Calculated properties

| Formula | Space group | Case | Functional | Result |
|---|---|---|---|---|
| C₂H₆Ag₂N₁₂ | No. 15 | - | DFT-HSE06 | calculated layer band gap 1.98 eV |
| (001)-oriented intermetallic LaAu₂GaSn surface | No. 129 | top layer a half layer of Au, then Sn | DFT-r2SCAN | surface energy 0.85 J/m² |
| ZrSiO₄ | No. 141 | P–La defect pair (P_Si–La_Zr) | DFT-HSE06 | binding energy (positive if they attract) (Fermi level at the valence band's top) 0.12 eV; binding energy (positive if they attract) (Fermi level at mid-gap) 0.49 eV; binding energy (positive if they attract) (between neutral defects) 5.97 eV |
| ilmenite-type NbLiO₃ | No. 148 | C dopant on an O site (C_O) | r2SCAN with HSE06 band edges | emission width at 300 K (hole capture at charge -2) 0.69 eV |